Crystal, Space group, System, Theory, Remark, Isotropic ⁵¹V hyperfine coupling a [MHz], Axial ⁵¹V hyperfine coupling b (A∥ = a + 2b) [MHz]
diamond-cubic Ge, Fd-3m, "interstitial vanadium (V, which isn't a vacancy), at the measured lattice, charge +2, spin 3/2, about Td symmetry, nucleus: V with 10 Ge at 2.58 to 2.86 Å, part of the defect and with the most spin", DD-PBE0 on HSE06 geometries, "transition-metal guests' couplings missed their lab check; the orbital term is left out, and may be large", -61.1, 0.00
4H-SiC, P63mc, "Cl on C's site next to vanadium (V, which isn't a vacancy) on Si's site, 4H polytype, charge 0, spin 1, on the quasi-cubic site of C and the quasi-cubic site of Si, about Cs symmetry, nucleus: V with 4 C at 1.98 to 2.46 Å and 1 Cl at 2.35 Å, part of the defect and with the most spin", r²SCAN on HSE06 geometries, "transition-metal guests' couplings missed their lab check; the orbital term is left out, and may be large", -53.2, 36.9